Q: What does hybrid DFT (HSE06) give for C_Te defect in a free-standing 2H-MoTe₂ monolayer (remark: a lower bound, as the guest's own compounds aren't counted; not checked against measurements)?
A: The formation energy in the neutral charge state in the Mo-rich limit, with C referenced to graphite is 2.18 eV and the formation energy in the neutral charge state in the Te-rich limit, with C referenced to graphite is 2.68 eV.

Task: estimate the rev-vdW-DF2 result for vanadium on W's site beside an adatom of H in free-standing monolayer 2H-WS2 (remark: the same atoms are lower as another defect; not checked against measurements).
Answer: formation energy when neutral (from bcc V, H2 gas and bcc W) 0.33 eV

Task: estimate the rev-vdW-DF2 result for Se_W defect in a free-standing 2H-WSe₂ monolayer (remark: not checked against measurements).
Answer: formation energy when neutral (from solid Se and bcc W) 4.68 eV, formation energy of the neutral defect under W-rich conditions 5.42 eV and formation energy of the neutral defect under Se-rich conditions 3.20 eV

Task: estimate the rev-vdW-DF2 result for As_Se defect in a free-standing 2H-MoSe₂ monolayer (remark: not checked against measurements).
Answer: E_f (q = 0) vs. solid As and solid Se 1.64 eV

Task: estimate the rev-vdW-DF2 result for substitutional defect (NO)_S in an unsupported 2H-MoS₂ monolayer (remark: the same atoms are lower as another defect; not checked against measurements).
Answer: formation energy when neutral (from N2 gas, O2 gas and α-S) 1.15 eV

Q: What does r2SCAN+rVV10 give for Ru on Hf's site in free-standing monolayer 1T-HfS2 (remark: a lower bound, as the guest's own compounds aren't counted; not checked against measurements)?
A: The formation energy E_f of the neutral defect in the Hf-rich limit, relative to hcp Ru is 5.27 eV and the formation energy E_f of the neutral defect in the S-rich limit, relative to hcp Ru is 0.07 eV.

Q: What does r2SCAN+rVV10 give for Sn atom occupying the N lattice site of a freestanding h-BN single layer (remark: depends on the cell's size; a lower bound, as the guest's own compounds aren't counted; not checked against measurements)?
A: The E^f[D^0] at the B-rich limit, with α-Sn as the Sn reservoir is 5.91 eV and the E^f[D^0] at the N-rich limit, with α-Sn as the Sn reservoir is 8.59 eV.